Simulation summary

With SCAN, we obtain for Mg3Pt2Au (P4/mmm) (+0.75% biaxial strain in the (110) plane) a theoretical band gap of 0.00 eV.
Calculations on ZnLaYAl (F-43m) with HISS yield a theoretical band gap of 0.00 eV.
Calculations on Nb6WAl (Cmmm) with PET-MAD-S 1.6 (machine-learned potential) yield a shear modulus (Hill average) of 53.74 GPa, a Young's modulus (Hill average) of 143.3 GPa, a Poisson's ratio (Hill average) of 0.333, a longitudinal speed of sound in a polycrystal of 4.865 km/s, a transverse speed of sound in a polycrystal of 2.436 km/s and an elastic Debye temperature of 312.7 K.
Calculations on Al7P4SbAs2 (P1) with BEEF-vdW yield a hole mass (harmonic mean over directions) of 0.327 m_e and an energy of mixing from Al7P4Sb3 and Al7P4As3 in the R3 structure of 5.575 meV/atom.
Calculations on CuIn3Sb2Te2 (P-4m2) (uniaxial [100] strain of -3%) with r2SCAN yield a volume of 32.4 Å³/atom.
Calculations on CdS (cadmium sulfide) (P3_121) with rMS-RPBEl yield a theoretical band gap of 0.81 eV. Experimentally, CdS (P63mc) has a band gap of 2.4 eV (295 K).
Calculations on LiNbO3 (lithium niobate) (P4mm) with LDA yield a theoretical smallest direct gap of 2.500 eV. Experimentally, LiNbO3 (R3c) has a smallest direct gap of 3.8 eV (single crystal, optical absorption).
With TASK, we obtain for ordered LiGaSe0.5S0.5Te (P1) (remark: doubtful) a mean electron effective mass of 0.69 m_e.
With vdW-DF2, we obtain for Ag2NiGeS4 (I-4) a theoretical band gap of 0.00 eV.
With PBEsol, we obtain for Ta2Si (I4/mcm) (+2.4% uniaxial strain along [100], other dimensions held) a theoretical band gap of 0.00 eV. Experiment gives unstrained Ta2Si (I4/mcm) a band gap of 0 eV (metallic, no gap).
With PBEsol, we obtain for CaInMnF6 (P312) a net magnetic moment of 0.44 μB/atom.
Calculations on orthorhombic Sb2Se3 (Pnma) (-3% biaxial strain in the (100) plane, other dimensions held) with HSE06+D3 yield a lowest optical phonon at the zone centre (negative if imaginary) of 20.12 cm⁻¹.